Calculated properties

am-In2O3, O atom (bonded to 4 In; 3.05 Å from the defect) at interstitial H (charge +1; as a hydroxyl; nearest metals In at 2.4 Å, In at 2.7 Å, In at 2.8 Å, In at 2.9 Å and In at 3.7 Å)
functional: r2SCAN meta-GGA
remark: not checked against measurements; a learned potential made the glass; without the cell's charged background, about 0.2 eV higher per unit of positive charge; with the core hole its sign may differ
initial-state O 1s binding-energy shift (relative to its element's mean in the defect-free film): 0.46 eV
initial-state O 1s binding-energy shift (relative to the same atom without the defect): 0.08 eV

one Ag adatom at the A step of Os(0001), the step with a square microfacet
functional: transition-state theory on r2SCAN+rVV10
remark: this method missed its lab check on barriers
rate per path of hopping along the step's foot (25 °C): 1.7e+06 s⁻¹
rate per path of hopping along the step's foot (100 °C): 3.1e+07 s⁻¹
rate per path of hopping along the step's foot (250 °C): 8.6e+08 s⁻¹
rate per path of hopping along the step's foot (400 °C): 5.4e+09 s⁻¹